Relaxed structures from a DFT study of interstitial H near the interface of ZrO2/SiO2 on Si(001)

They can include metastable forms and reference structures, such as a clean host or a free molecule. Learned potentials proposed many of the starting structures, and made any amorphous part.

A periodic cell (H5O130Si122Zr33, charge +1), relaxed in HSE06:
290
Lattice="10.8885 0 0 0 10.8885 0 1.0815 -0.3679 38.1182" pbc="T T T"
O 2.863 2.69 0.155
O 8.327 8.079 0.232
Si 4.033 3.819 0.313
Si 9.461 9.239 0.315
Si 1.598 1.7 0.427
Si 2.001 7.023 0.403
Si 7.202 6.947 0.528
Si 4.102 9.355 0.457
Si 7.506 1.771 0.602
Si 9.173 3.54 0.649
Si 2.82 0.019 1.641
Si 0.241 8.111 1.58
Si 8.469 -0.016 1.747
Si 5.667 2.743 1.685
Si 3.019 5.423 1.74
Si 8.3 5.35 1.828
Si 5.629 8.157 1.776
Si 0.103 2.719 1.872
Si 4.265 1.338 3.005
Si 9.781 6.753 3.026
Si 1.528 9.494 3.029
Si 1.557 4.114 3.093
Si 7.028 9.532 3.081
Si 9.782 1.253 3.216
Si 6.921 4.064 3.187
Si 4.338 6.758 3.152
Si 5.62 -0.017 4.411
Si 2.922 2.695 4.402
Si 2.908 8.144 4.409
Si 8.398 8.121 4.396
Si 8.345 2.662 4.461
Si 0.207 5.441 4.464
Si 0.248 10.791 4.521
Si 5.635 5.42 4.563
Si 1.6 1.324 5.813
Si 6.977 1.315 5.804
Si 4.245 4.031 5.831
Si 9.728 4.042 5.799
Si 1.563 6.796 5.804
Si 7.052 6.788 5.83
Si 9.729 9.448 5.823
Si 4.279 9.493 5.788
Si 8.353 -0.056 7.137
Si 2.943 -0.035 7.183
Si 0.205 2.675 7.156
Si 5.631 2.676 7.164
Si 2.899 5.419 7.159
Si 8.385 5.396 7.186
Si 5.654 8.139 7.162
Si 11.088 8.105 7.187
Si 4.307 1.323 8.548
Si 9.709 1.304 8.498
Si 6.997 4.025 8.523
Si 1.554 4.058 8.518
Si 4.286 6.753 8.513
Si 1.563 9.473 8.522
Si 7.019 9.492 8.529
Si 9.74 6.749 8.561
Si 11.048 -0.078 9.851
Si 5.684 -0.033 9.895
Si 8.343 2.646 9.879
Si 2.944 2.723 9.862
Si 5.636 5.382 9.878
Si 11.087 5.378 9.913
Si 2.941 8.12 9.878
Si 8.36 8.117 9.896
Si 1.55 1.32 11.104
Si 9.683 4.011 11.232
Si 6.982 6.746 11.232
Si 1.578 6.755 11.239
Si 4.342 9.474 11.219
Si 7.018 1.301 11.314
Si 4.311 4.039 11.296
Si 9.697 9.477 11.284
Si 2.954 0.021 12.427
Si 11.061 2.587 12.486
Si 2.957 5.444 12.625
Si 8.316 5.381 12.591
Si 5.674 8.11 12.634
Si 11.095 8.105 12.591
Si 8.322 -0.101 12.715
Si 5.667 2.666 12.691
Si 1.54 3.976 13.764
Si 1.657 9.53 13.763
Si 9.71 6.736 13.928
Si 4.269 1.242 13.958
Si 9.77 1.248 13.975
Si 6.999 4.055 14.075
Si 4.263 6.84 14.052
Si 6.986 9.41 14.15
Si 2.625 2.438 15.122
Si 10.918 5.12 15.086
Si 0.558 0.103 15.19
Si 8.717 2.902 15.235
Si 3.284 8.68 15.205
Si 5.084 10.317 15.245
Si 5.836 5.707 15.365
Si 8.217 7.777 15.437
O 1.547 1.322 15.618
O 9.836 4.02 15.71
O 7.045 6.708 15.823
H 0.806 5.765 16.167
O 3.047 3.148 16.529
O 8.173 2.156 16.595
O 11.266 10.194 16.623
H 5.361 -0.159 16.652
O 2.5 8.51 16.676
O 5.067 5.365 16.774
O 8.946 8.079 16.897
Si 1.355 9.27 17.54
O 6.485 3.576 17.946
Si 2.54 3.306 18.048
O 10.026 5.899 17.986
Si 7.85 2.726 18.066
O 1.054 3.992 18.118
Si 9.794 7.488 18.14
Si 5.28 4.621 18.181
O 11.232 8.225 18.268
O 9.212 3.476 18.568
O 3.82 4.094 18.709
Si 10.486 4.499 18.664
O 2.146 10.132 18.683
O 2.398 1.882 18.792
O 7.401 1.569 19.086
O 5.89 5.57 19.356
Si 2.065 0.558 19.621
O 8.963 7.714 19.557
O 6.338 10.158 20.007
O 11.386 0.608 20.119
O 8.905 -0.134 20.194
O 10.709 4.772 20.242
Si 7.402 0.489 20.254
Si 6.36 5.316 20.879
Si 10.292 10.678 20.941
O 2.953 0.533 20.971
Si 9.171 8.069 21.108
O 7.835 4.762 21.24
O 10.491 9.047 21.206
Zr 5.876 8.906 21.424
H 10.952 2.396 21.541
O 6.328 6.807 21.543
O 5.291 4.283 21.56
O 7.206 1.071 21.739
O 3.197 5.844 21.786
Zr 9.77 4.67 21.909
O 4.035 8.327 21.934
O 7.901 8.722 21.941
O 9.431 6.81 22.112
O 10.263 2.666 22.158
O 2.891 3.211 22.268
Si 3.891 4.471 22.303
O 1.459 7.765 22.335
O 10.463 0.114 22.516
Si 2.949 7.268 22.499
O 5.23 10.429 22.709
Zr 3.208 1.085 22.859
O 11.349 5.01 23.244
Zr 7.608 6.755 23.369
Zr 0.67 9.295 23.361
O 2.475 10.023 23.444
Zr 6.592 0.92 23.641
O 1.532 1.803 23.673
O 4.928 2.05 23.689
O 3.843 4.699 23.946
O 6.499 5.161 23.924
O 8.885 5.005 23.992
Zr 10.386 1.596 24.063
O 8.396 2.123 24.057
O 5.889 7.744 24.064
Zr 1.827 3.866 24.219
O 3.338 7.312 24.153
Zr 4.422 9.298 24.296
O 10.745 -0.201 24.919
Zr 10.441 6.104 24.875
O 8.725 7.543 24.856
O 11.457 7.925 24.858
O 6.27 10.226 24.979
Zr 7.516 3.725 25.123
Zr 5.048 6.032 25.084
O 3.738 0.38 25.165
O 11.012 3.146 25.312
O 6.608 1.756 25.638
O 1.392 5.544 25.596
Zr 4.567 2.275 25.84
O 2.712 3.051 25.922
O 5.602 4.097 26.002
Zr 2.168 7.36 26.194
O 3.741 8.836 26.184
O 6.709 6.359 26.434
O 3.788 6.096 26.634
O 8.627 9.851 26.632
O 9.769 6.077 26.725
Zr 6.827 -0.16 26.888
Zr 8.312 7.671 26.898
O 1.51 0.862 27.035
O 8.007 3.826 27.016
Zr 10.546 10.491 26.966
O 1.318 9.194 27.05
Zr 3.044 10.534 27.089
O 9.961 1.544 27.156
Zr 0.954 2.802 27.256
O 4.746 0.942 27.451
O 6.529 8.896 27.699
Zr 6.531 4.987 28.008
O 9.998 8.017 28.144
O 1.945 6.933 28.22
O 7.299 1.209 28.306
O 10.415 4.006 28.316
O 2.298 3.791 28.423
O 4.953 3.717 28.542
Zr 8.921 2.564 28.558
Zr 3.395 5.507 28.649
O 8.029 6.271 28.672
Zr 9.96 5.944 28.907
O 5.231 6.44 28.984
O 2.816 9.769 29.049
O 10.643 10.402 29.039
Zr 0.853 8.578 29.162
Zr 5.638 1.949 29.356
O 0.882 1.953 29.525
O 7.327 3.534 29.55
Zr 5.81 8.376 29.553
O 5.454 10.556 29.8
O 3.755 1.574 30.013
O 11.065 7.005 30.26
O 9.252 1.916 30.434
Zr 2.349 3.005 30.359
O 2.891 5.13 30.506
O 7.407 8.254 30.56
Zr 3.674 10.43 30.699
Zr 10.902 0.543 30.777
O 9.571 4.694 30.924
O 4.472 8.546 31.066
O 0.906 9.415 31.065
O 5.863 2.561 31.405
Zr 7.938 3.302 31.587
O 1.968 0.92 31.758
O 1.077 3.736 31.847
Si 7.725 8.459 32.132
O 3.532 3.436 32.221
Si 10.6 4.548 32.153
O 7.09 4.987 32.264
O 2.443 7.258 32.428
O 9.19 7.91 32.387
Zr 11.175 7.939 32.364
O 9.884 0.149 32.458
O 7.471 10.007 32.487
Si 4.846 2.644 32.683
Zr 2.542 5.229 32.651
O 7.823 1.757 32.799
O 11.253 5.874 32.783
O 3.206 9.888 32.863
O 4.269 1.151 33.007
O 6.535 7.638 32.955
Si 8.412 0.296 33.109
Si 2.752 0.527 33.153
O 4.759 5.997 33.151
Zr 4.081 8.008 33.178
O 9.795 3.642 33.267
Si 6.404 5.99 33.297
O 5.437 3.328 34.035
O 11.185 8.755 34.155
O 1.93 0.823 34.468
O 2.443 5.25 34.594
O 8.268 0.102 34.722
O 7.207 5.869 34.703
Si 10.004 3.463 34.932
O 3.42 7.646 35.009
O 11.526 2.905 35.274
O 8.81 2.523 35.432
O 9.265 7.478 35.449
O 3.496 2.542 35.508
O 9.646 4.929 35.489
Si 1.967 1.964 35.636
Si 5.121 2.801 35.569
Si 2.448 6.482 35.646
Si 10.751 8.157 35.59
O 6.217 1.586 35.691
Si 8.495 6.073 35.688
Si 7.828 1.266 35.755
O 11.832 7.005 35.914
O 5.438 3.784 36.827
O 10.805 9.216 36.839
O 1.883 1.248 37.081
O 2.867 5.893 37.093
O 8.166 0.801 37.247
O 7.864 5.992 37.175
H 10.717 3.582 37.426
H 5.834 9.556 37.363
O 4.1 7.857 38.096

A periodic cell (H5O130Si122Zr33, charge -1), relaxed in HSE06:
290
Lattice="10.8885 0 0 0 10.8885 0 1.0815 -0.3679 38.1182" pbc="T T T"
O 3.042 8.26 -0.003
O 2.882 2.718 0.205
Si 4.057 3.844 0.312
O 8.341 8.107 0.257
Si 9.482 9.261 0.289
Si 1.621 1.718 0.447
Si 2.024 7.048 0.389
Si 7.216 6.97 0.522
Si 4.127 9.387 0.468
Si 7.527 1.788 0.596
Si 9.195 3.563 0.657
Si 0.263 8.139 1.569
Si 2.846 0.047 1.66
Si 8.501 0.009 1.742
Si 5.693 2.771 1.687
Si 3.043 5.455 1.738
Si 8.318 5.378 1.83
Si 5.653 8.185 1.784
Si 0.123 2.746 1.885
Si 4.292 1.372 3.016
Si 9.802 6.786 3.025
Si 1.545 9.519 3.033
Si 1.581 4.149 3.096
Si 7.055 9.565 3.082
Si 9.8 1.281 3.224
Si 6.942 4.094 3.192
Si 4.356 6.789 3.158
Si 5.649 0.017 4.418
Si 2.945 2.732 4.41
Si 2.929 8.177 4.417
Si 8.423 8.156 4.402
Si 8.367 2.695 4.469
Si 0.231 5.478 4.467
Si 0.271 10.823 4.527
Si 5.657 5.455 4.568
Si 1.622 1.361 5.819
Si 7 1.353 5.816
Si 4.266 4.071 5.841
Si 9.751 4.079 5.805
Si 1.584 6.833 5.814
Si 7.074 6.824 5.836
Si 4.302 9.53 5.795
Si 9.751 9.485 5.833
Si 8.378 -0.015 7.15
Si 2.967 0.005 7.191
Si 0.229 2.715 7.165
Si 5.654 2.717 7.173
Si 8.409 5.435 7.194
Si 2.924 5.462 7.172
Si 0.223 8.145 7.198
Si 5.677 8.178 7.171
Si 9.731 1.35 8.514
Si 1.576 4.101 8.527
Si 7.016 4.069 8.533
Si 4.31 6.798 8.53
Si 1.587 9.516 8.533
Si 7.043 9.533 8.54
Si 4.33 1.364 8.558
Si 9.761 6.791 8.571
Si 5.708 0.011 9.906
Si 11.072 -0.035 9.864
Si 8.362 2.695 9.894
Si 2.97 2.77 9.871
Si 5.664 5.431 9.897
Si 11.111 5.425 9.923
Si 2.966 8.17 9.897
Si 8.383 8.159 9.91
Si 1.577 1.367 11.109
Si 9.697 4.07 11.244
Si 4.371 9.524 11.242
Si 7.036 1.346 11.329
Si 4.334 4.088 11.309
Si 1.599 6.803 11.254
Si 7.008 6.797 11.26
Si 9.719 9.519 11.298
Si 2.985 0.082 12.442
Si 11.077 2.637 12.475
Si 8.35 5.445 12.628
Si 2.984 5.498 12.64
Si 11.118 8.152 12.612
Si 8.34 -0.06 12.727
Si 5.689 2.718 12.707
Si 5.7 8.161 12.667
Si 1.547 4.03 13.749
Si 1.686 9.585 13.764
Si 4.284 1.308 13.988
Si 9.795 1.297 13.96
Si 9.742 6.805 13.983
Si 7.024 4.105 14.089
Si 4.281 6.894 14.084
Si 7.017 9.459 14.19
Si 2.618 2.511 15.133
Si 10.95 5.165 15.111
Si 0.57 0.148 15.187
Si 8.742 2.935 15.236
Si 3.296 8.746 15.234
Si 5.106 10.378 15.264
Si 5.862 5.752 15.39
Si 8.255 7.84 15.524
O 1.563 1.365 15.606
O 9.86 4.056 15.676
O 7.072 6.76 15.811
H 0.852 5.775 16.2
O 2.973 3.303 16.497
O 8.217 2.157 16.564
O 11.24 10.216 16.584
H 5.384 -0.097 16.668
O 2.507 8.602 16.685
O 5.114 5.414 16.795
O 8.924 8.123 16.996
Si 1.331 9.338 17.56
O 6.423 3.48 17.831
Si 7.841 2.714 18.046
O 10.027 5.947 17.998
Si 2.517 3.377 18.056
O 1.016 4.014 18.185
Si 5.3 4.588 18.174
Si 9.807 7.529 18.249
O 11.258 8.245 18.25
O 9.146 3.567 18.509
O 2.542 1.91 18.692
O 3.805 4.178 18.678
Si 10.442 4.552 18.745
O 2.074 10.232 18.674
O 7.422 1.513 19.011
O 5.994 5.431 19.363
Si 1.992 0.689 19.593
O 9.063 7.777 19.681
O 11.329 0.968 19.907
O 6.461 10.101 19.986
Si 7.427 0.508 20.27
O 10.638 4.875 20.294
O 8.971 0.05 20.438
Si 6.292 5.192 20.938
O 2.839 0.568 20.952
Si 10.154 1.01 21.008
O 9.597 2.497 21.204
Si 9.204 8.03 21.288
Zr 5.888 8.831 21.37
O 5.171 4.159 21.526
O 7.738 4.724 21.45
O 6.166 6.694 21.55
O 6.991 1.179 21.669
O 10.323 9.051 21.687
O 3.174 5.788 21.784
Zr 9.765 4.342 21.962
O 4.057 8.27 22.008
O 7.784 8.55 22.005
O 9.353 6.651 22.166
O 2.729 3.17 22.256
Si 3.788 4.382 22.308
O 1.486 7.771 22.267
O 10.727 0.51 22.464
Si 2.929 7.213 22.496
O 5.298 10.32 22.66
Zr 3.119 1.039 22.87
H 10.888 3.017 23.05
O 11.35 5.134 23.195
Zr 11.523 9.331 23.227
Zr 7.549 6.565 23.265
O 2.54 9.995 23.394
Zr 6.548 0.878 23.576
O 4.858 1.986 23.655
O 1.647 1.698 23.982
O 8.421 2.027 24.033
O 3.775 4.585 23.955
O 8.872 4.861 24.017
O 6.439 5.005 23.959
O 5.835 7.598 24.1
Zr 1.661 3.815 24.182
O 3.284 7.216 24.157
Zr 4.414 9.198 24.225
Zr 10.415 1.541 24.252
Zr 10.4 6.146 24.737
O 8.618 7.438 24.807
O 11.437 7.923 24.775
O 6.255 10.165 24.934
O 10.696 10.541 24.899
Zr 7.511 3.638 25.117
Zr 4.992 5.943 25.08
O 3.762 0.32 25.197
O 10.985 3.151 25.428
O 6.568 1.714 25.582
O 1.309 5.538 25.57
Zr 4.489 2.266 25.773
O 2.678 3.07 26.002
O 5.581 4.035 26.082
Zr 2.107 7.319 26.123
O 3.7 8.779 26.134
O 6.647 6.319 26.464
O 3.736 6.051 26.643
O 8.565 9.789 26.587
O 9.746 6.091 26.672
Zr 6.783 -0.186 26.811
Zr 8.263 7.611 26.807
Zr 10.496 10.362 26.939
O 1.464 0.796 27.02
O 7.988 3.781 27.024
O 1.31 9.147 27.031
Zr 3.035 10.493 27.016
O 9.904 1.446 27.081
Zr 0.986 2.752 27.278
O 4.698 0.974 27.458
O 6.446 8.903 27.682
Zr 6.502 4.95 28.004
O 10 8.058 28.064
O 1.869 6.881 28.206
O 7.256 1.168 28.274
O 10.386 3.957 28.311
Zr 8.895 2.498 28.485
O 2.267 3.805 28.473
O 4.915 3.74 28.641
Zr 3.372 5.518 28.638
O 8.044 6.222 28.654
Zr 9.976 5.935 28.778
O 5.209 6.451 28.993
O 2.825 9.705 29.018
O 10.643 10.386 29.038
Zr 0.852 8.554 29.123
Zr 5.601 1.911 29.32
O 0.905 1.927 29.535
O 7.315 3.471 29.536
Zr 5.789 8.383 29.525
O 5.41 10.544 29.816
O 3.731 1.548 30.045
O 10.998 7.014 30.237
O 9.243 1.862 30.394
Zr 2.363 3.009 30.366
O 2.869 5.151 30.535
O 7.396 8.277 30.54
Zr 10.895 0.531 30.745
Zr 3.612 10.399 30.673
O 9.561 4.615 30.973
O 0.956 9.396 31.046
O 4.46 8.532 31.083
O 5.866 2.511 31.415
Zr 7.934 3.27 31.525
O 1.964 0.901 31.788
O 1.094 3.707 31.878
Si 7.72 8.463 32.107
O 3.555 3.442 32.229
Si 10.608 4.509 32.177
O 7.09 4.953 32.267
Zr 11.166 7.918 32.299
O 2.438 7.253 32.437
O 9.183 7.917 32.384
O 9.896 0.115 32.456
O 7.466 10.003 32.508
Zr 2.542 5.223 32.633
Si 4.858 2.632 32.685
O 7.864 1.763 32.812
O 11.256 5.86 32.768
O 6.546 7.623 32.939
O 3.222 9.884 32.894
Si 8.43 0.29 33.101
O 4.263 1.169 33.086
Zr 4.09 8.004 33.14
Si 2.759 0.519 33.169
O 4.771 5.99 33.165
O 9.855 3.623 33.338
Si 6.415 5.976 33.28
O 5.451 3.325 34.045
O 11.201 8.725 34.129
O 1.942 0.821 34.499
O 2.445 5.249 34.603
O 8.293 0.107 34.729
O 7.229 5.866 34.697
Si 10.036 3.464 34.973
O 3.44 7.655 35.014
O 11.552 2.906 35.354
O 8.846 2.524 35.499
O 9.659 4.925 35.55
O 9.284 7.475 35.465
O 3.52 2.539 35.562
Si 5.143 2.803 35.566
Si 2.47 6.493 35.627
Si 10.776 8.151 35.561
O 6.243 1.594 35.721
Si 1.992 1.958 35.657
Si 8.506 6.074 35.682
Si 7.854 1.266 35.758
O 11.857 7.018 35.949
O 5.46 3.79 36.834
O 10.812 9.224 36.819
O 1.914 1.237 37.113
O 2.9 5.915 37.093
O 7.864 6.023 37.179
O 8.175 0.789 37.264
H 5.86 9.595 37.381
H 10.764 3.625 37.452

A periodic cell (H5O130Si122Zr33, charge -1), relaxed in HSE06:
290
Lattice="10.8885 0 0 0 10.8885 0 1.0815 -0.3679 38.1182" pbc="T T T"
O 3.035 8.255 -0.003
O 2.87 2.713 0.207
Si 4.045 3.84 0.311
O 8.333 8.106 0.265
Si 9.474 9.26 0.292
Si 1.606 1.717 0.444
Si 2.015 7.045 0.387
Si 7.208 6.968 0.527
Si 4.118 9.384 0.466
Si 7.517 1.788 0.596
Si 9.186 3.563 0.655
Si 0.255 8.137 1.569
Si 2.836 0.045 1.656
Si 8.492 0.009 1.742
Si 5.684 2.771 1.687
Si 3.034 5.453 1.736
Si 8.312 5.376 1.832
Si 5.645 8.184 1.786
Si 0.113 2.745 1.886
Si 4.284 1.369 3.013
Si 9.797 6.784 3.025
Si 1.539 9.517 3.032
Si 1.573 4.146 3.095
Si 7.048 9.563 3.082
Si 9.792 1.278 3.224
Si 6.934 4.091 3.193
Si 4.348 6.786 3.157
Si 5.641 0.015 4.417
Si 2.939 2.729 4.408
Si 2.922 8.174 4.416
Si 8.417 8.153 4.4
Si 8.36 2.692 4.469
Si 0.225 5.475 4.467
Si 0.265 10.82 4.525
Si 5.65 5.452 4.567
Si 6.993 1.348 5.815
Si 1.617 1.358 5.818
Si 4.26 4.066 5.838
Si 9.745 4.076 5.804
Si 1.579 6.829 5.813
Si 7.069 6.821 5.834
Si 4.297 9.527 5.794
Si 9.746 9.482 5.831
Si 8.373 -0.019 7.147
Si 2.962 0.002 7.189
Si 0.224 2.712 7.163
Si 5.648 2.713 7.172
Si 8.403 5.432 7.193
Si 2.919 5.457 7.169
Si 0.218 8.142 7.197
Si 5.673 8.175 7.169
Si 9.728 1.345 8.51
Si 1.572 4.097 8.524
Si 7.011 4.065 8.531
Si 4.307 6.793 8.527
Si 1.583 9.511 8.532
Si 7.04 9.528 8.538
Si 4.326 1.359 8.558
Si 9.756 6.788 8.57
Si 5.706 0.004 9.904
Si 11.068 -0.039 9.862
Si 8.358 2.689 9.888
Si 2.967 2.767 9.868
Si 5.66 5.427 9.896
Si 11.109 5.422 9.92
Si 2.965 8.165 9.893
Si 8.379 8.155 9.911
Si 1.574 1.363 11.105
Si 9.693 4.066 11.235
Si 4.372 9.514 11.24
Si 7.037 1.339 11.325
Si 4.33 4.084 11.308
Si 1.599 6.8 11.251
Si 7.003 6.792 11.261
Si 9.717 9.516 11.298
Si 2.984 0.073 12.433
Si 11.071 2.635 12.466
Si 8.348 5.437 12.622
Si 2.98 5.495 12.64
Si 11.12 8.151 12.609
Si 8.341 -0.063 12.729
Si 5.688 2.71 12.699
Si 5.699 8.154 12.674
Si 1.54 4.023 13.742
Si 1.688 9.585 13.764
Si 4.286 1.296 13.975
Si 9.798 1.298 13.959
Si 9.746 6.796 13.971
Si 7.024 4.093 14.081
Si 4.277 6.884 14.092
Si 7.022 9.453 14.195
Si 2.626 2.506 15.113
Si 10.945 5.157 15.109
Si 0.576 0.154 15.184
Si 8.74 2.929 15.238
Si 3.296 8.744 15.236
Si 5.107 10.373 15.264
Si 5.868 5.735 15.383
Si 8.266 7.824 15.519
O 1.573 1.368 15.619
O 9.848 4.059 15.685
O 7.077 6.748 15.785
H 0.832 5.774 16.205
O 3.016 3.337 16.447
O 8.22 2.146 16.568
O 11.222 10.206 16.57
H 5.379 -0.092 16.666
O 2.502 8.61 16.689
O 5.161 5.392 16.804
O 8.932 8.059 17.001
Si 1.31 9.331 17.552
O 6.478 3.476 17.89
Si 2.58 3.378 18.012
Si 7.88 2.68 18.066
O 10.052 5.905 18.086
O 1.072 3.995 18.16
Si 5.35 4.591 18.196
O 11.254 8.224 18.242
Si 9.81 7.495 18.268
O 9.22 3.48 18.535
O 2.64 1.885 18.584
O 3.847 4.172 18.67
O 2.014 10.239 18.678
Si 10.501 4.485 18.755
O 7.479 1.474 19.031
O 6.017 5.454 19.383
Si 2.03 0.736 19.532
O 9.057 7.779 19.688
O 11.38 1.176 19.816
O 6.574 10.043 19.987
Si 7.523 0.454 20.279
O 10.716 4.696 20.325
O 9.1 0.05 20.394
O 2.875 0.592 20.884
Si 6.394 5.147 20.939
Si 10.304 0.95 20.987
O 7.83 4.539 21.307
Si 9.184 7.995 21.301
Zr 5.94 8.801 21.383
O 5.243 4.148 21.538
O 6.32 6.643 21.58
O 7.107 1.096 21.691
O 9.735 2.298 21.685
O 10.32 8.967 21.744
O 3.218 5.771 21.773
O 4.115 8.222 21.939
Zr 9.806 4.407 22.011
O 9.286 6.581 22.117
O 7.817 8.566 22.07
O 2.78 3.172 22.215
O 1.547 7.767 22.229
O 11.083 0.342 22.295
Si 3.845 4.371 22.292
Si 2.985 7.2 22.476
O 5.346 10.288 22.664
Zr 3.13 1.042 22.816
H 11.15 3.199 23
O 11.357 5.242 23.232
Zr 0.701 9.29 23.217
Zr 7.57 6.615 23.378
O 2.617 9.974 23.383
Zr 6.572 0.866 23.592
O 4.872 1.954 23.634
Zr 10.435 1.617 23.859
O 1.695 1.718 23.933
O 3.815 4.578 23.94
O 8.891 4.887 24.049
O 6.472 5.013 23.963
O 8.414 2.045 24.064
O 3.318 7.223 24.143
O 5.856 7.608 24.12
Zr 1.691 3.85 24.173
Zr 4.438 9.223 24.258
O 10.661 -0.192 24.794
Zr 10.41 6.143 24.834
O 11.464 7.929 24.798
O 8.676 7.484 24.863
O 6.282 10.167 24.957
Zr 7.522 3.63 25.148
Zr 5 5.93 25.086
O 3.784 0.307 25.222
O 10.97 3.104 25.327
O 6.562 1.712 25.596
O 1.318 5.53 25.633
Zr 4.481 2.26 25.763
O 2.676 3.092 25.967
O 5.58 4.032 26.075
Zr 2.13 7.34 26.145
O 3.71 8.787 26.162
O 6.666 6.322 26.462
O 3.748 6.054 26.641
O 8.624 9.826 26.62
O 9.726 6.075 26.736
Zr 6.841 -0.171 26.831
Zr 10.553 10.512 26.839
Zr 8.278 7.63 26.877
O 1.497 0.846 27.005
O 1.282 9.186 27.014
Zr 3.046 10.511 27.044
O 7.976 3.789 27.054
O 9.951 1.528 27.181
Zr 0.937 2.797 27.206
O 4.681 1.013 27.473
O 6.495 8.909 27.694
Zr 6.485 4.968 28.017
O 1.894 6.93 28.205
O 9.95 7.985 28.164
O 7.257 1.192 28.291
O 10.384 3.984 28.331
Zr 8.896 2.543 28.541
O 2.24 3.807 28.454
O 4.896 3.757 28.645
Zr 3.349 5.518 28.64
O 7.994 6.228 28.699
Zr 9.932 5.932 28.873
O 5.183 6.467 28.991
O 2.794 9.73 29.03
O 10.623 10.392 28.992
Zr 11.694 8.574 29.111
Zr 5.585 1.933 29.315
Zr 5.78 8.387 29.529
O 0.87 1.929 29.559
O 7.286 3.492 29.565
O 5.393 10.541 29.797
O 3.72 1.556 30.054
Zr 2.332 3.006 30.35
O 11.03 7.004 30.271
O 9.214 1.881 30.439
O 2.852 5.15 30.531
O 7.377 8.278 30.556
Zr 10.868 0.518 30.728
Zr 3.605 10.408 30.677
O 9.538 4.645 30.967
O 0.905 9.405 31.038
O 4.453 8.54 31.089
O 5.846 2.513 31.426
Zr 7.904 3.266 31.557
O 1.942 0.893 31.786
O 1.069 3.72 31.868
Si 7.704 8.463 32.122
O 3.525 3.439 32.232
Si 10.585 4.521 32.173
O 7.079 4.96 32.286
Zr 11.153 7.919 32.299
O 2.421 7.253 32.436
O 9.167 7.913 32.39
O 9.874 0.117 32.456
O 7.447 10.002 32.522
Zr 2.518 5.221 32.629
Si 4.827 2.63 32.688
O 7.831 1.757 32.841
O 11.232 5.861 32.788
O 3.196 9.879 32.896
O 6.529 7.627 32.955
Si 8.415 0.287 33.111
O 4.238 1.164 33.084
Zr 4.072 8.003 33.141
Si 2.731 0.514 33.167
O 4.753 5.99 33.169
O 9.823 3.625 33.325
Si 6.396 5.981 33.294
O 5.426 3.323 34.046
O 11.189 8.725 34.134
O 1.92 0.818 34.501
O 2.43 5.248 34.602
O 8.285 0.1 34.74
O 7.206 5.87 34.713
Si 10.014 3.464 34.963
O 3.423 7.656 35.016
O 11.532 2.907 35.344
O 8.827 2.525 35.496
O 9.643 4.925 35.542
O 9.27 7.476 35.473
O 3.501 2.536 35.565
Si 5.123 2.798 35.566
Si 2.455 6.491 35.626
Si 10.763 8.15 35.564
O 6.226 1.591 35.721
Si 1.971 1.958 35.654
Si 8.492 6.074 35.687
Si 7.838 1.265 35.757
O 11.842 7.014 35.954
O 5.444 3.786 36.834
O 10.802 9.223 36.823
O 1.893 1.243 37.114
O 2.888 5.911 37.091
O 7.858 6.016 37.187
O 8.16 0.793 37.266
H 5.853 9.591 37.38
H 10.756 3.625 37.451
